* Sc2RhPt (space group P4/mmm): DFT (r2SCAN) mean atomic volume 17 A^3/atom